{"formula": "monoclinic Ta₂Bi₂O", "sg": "P2₁, #4", "xc": "r2SCAN+rVV10", "remark": "the magnetic order is undecided", "largest atomic moment [μB]": 0.14, "magnetisation [T]": 0.00, "size of the spin polarisation at Fermi level [%]": 3, "lead of parallel spins over the best other order [meV per magnetic atom]": 0.0}
{"formula": "monoclinic Co₂FeRuS₅", "sg": "C2/m, #12", "xc": "r2SCAN+rVV10", "largest atomic moment [μB]": 2.65, "magnetisation [T]": 0.00, "size of the spin polarisation at Fermi level [%]": 0.00}
{"formula": "cubic KCuNiF₆", "sg": "F-43m, #216", "xc": "derived from the RPA on the spins' coupling (on r2SCAN+U's orbitals)", "lead of the best antiparallel order over parallel spins by the RPA [meV per magnetic atom]": 254}
{"formula": "tetragonal MgFeGe", "sg": "P4/nmm, #129", "xc": "PBEsol", "energy of formation [eV/atom]": -0.22}
{"formula": "tetragonal Cs₂SrCdI₆(110) slab", "sg": "I4/m, #87", "case": "terminated at a different atomic plane", "xc": "r2SCAN+rVV10", "surface energy [J/m2]": 0.30}
{"formula": "orthorhombic BaLaCu₂O₄", "sg": "Cmmm, #65", "xc": "HSE06", "energy of formation [eV/atom]": -2.05}
{"formula": "tetragonal Ti₂Si₅", "sg": "P-4m2, #115", "xc": "r2SCAN", "density [g/cm³]": 3.74, "energy above competing phases [meV/atom]": 44, "cohesive energy [eV/atom]": 5.10, "states at Fermi level [per eV per atom]": 0.26}
{"formula": "Ta2Fe3Co", "sg": "R-3m", "case": "double counting: fixed, kelvin: 600", "xc": "r2SCAN+DMFT at 600 K with a fixed double counting, paramagnetic", "paramagnet's gap by DMFT [eV]": 0.0}
{"formula": "Co5AlSi2", "sg": "P4/mmm", "xc": "PBEsol", "energy of formation [eV/atom]": -0.46}
{"formula": "tetragonal Ti₃Mn₄Ru₂Ge₃", "sg": "I4/mmm, #139", "xc": "r2SCAN", "largest atomic moment [μB]": 3.08, "magnetisation [T]": 0.00, "size of the spin polarisation at Fermi level [%]": 0.00}
{"formula": "monoclinic Zn₃Al₂SiO₈", "sg": "C2/m, #12", "xc": "HSE06", "calculated band gap [eV]": 4.46}
{"formula": "MnS2", "sg": "P-3m1", "xc": "r2SCAN+rVV10", "largest atomic moment [μB]": 2.92, "magnetisation [T]": 0.00, "lead of parallel spins over the best other order [meV per magnetic atom]": -1, "expt.": "MnS2 (pyrite, Pa-3): ordered moment = 5 μB (for Mn)"}